Within PBEsol, HoSe [I4/mmm] (remark: doubtful: the result may have an error that comes from the set-up or the analysis) is found to have a min. Ho–1NN distance of 2.865 Å.